Calculated properties

Co3S4 [Fd-3m] by LDA -> energy of formation -0.72 eV/atom; vs measured: formation enthalpy -359.2 kJ/mol (298 K)
Pb2STe [C2/m], -1.5% uniaxial strain along [001] by PET-OMat-S (machine-learned potential) -> volume 31.0 Å³/atom
Zr2HfO6 [P-3m1] by HSE06 -> theoretical band gap 5.00 eV
gamma-Nb4N3 [I4/mmm] by PBEsol -> density of states within about 0.2 eV of the Fermi level 0.395 states/eV per atom
Pt2CuAl6 [I4/mmm], +0.75% biaxial strain in the (001) plane by PBE -> density of states within about 0.2 eV of the Fermi level 0.370 states/eV per atom, energy relative to the unstrained cell 0.896 meV/atom, mean in-plane stress, positive in tension 1.096 GPa
Al3PAsSb [Cm, No. 8] by PBEsol (remark: doubtful: it includes the strain energy of another functional's geometry) -> energy of formation -0.32 eV/atom
potassium titanium oxide (KTiO3) [P4mm, No. 99] by PBEsol -> energy of formation -2.30 eV/atom
hcp Tl by PBEsol (remark: doubtful) -> density 11.87 g/cm³; vs measured: density 11.85 g/cm³ (α, hexagonal, 293 K)
hafnium zirconium oxide (HfZrO4) [P-4m2, No. 115], uniaxial strain ε = +2% along [110] by PBE -> mean electron mass 0.85 m_e
AlW6SiC4 [P-6m2, No. 187], uniaxially strained by +2% along [1-100], zero transverse strain by PBEsol -> density of states within about 0.4 eV of the Fermi level 0.604 states/eV per atom, energy relative to the unstrained cell 6.103 meV/atom, uniaxial stress, positive in tension 8.019 GPa
K2TiF6 [P-3m1] by PBEsol -> theoretical smallest direct gap 5.022 eV
magnesium zinc oxide (MgZn3O4) [Cm, No. 8], uniaxial strain ε = -0.5% along [001] by SevenNet-l3i5 (machine-learned potential) -> energy relative to the unstrained cell 0.108 meV/atom, uniaxial stress, positive in tension -0.554 GPa
molybdenum vanadium sulfide (MoVS4) [P-6m2, No. 187] by WC -> net moment 0.09 μB/atom
HfZrPdP [P21/m] by PW91 -> density of states within about 0.2 eV of the Fermi level 0.706 states/eV per atom
rhombohedral LaGaO3 [R-3c] by PBE (remark: without LO-TO splitting) -> top optical phonon 663 cm-1
AlCuNI [R3m, No. 160] by PBE -> volume 19.5 Å³/atom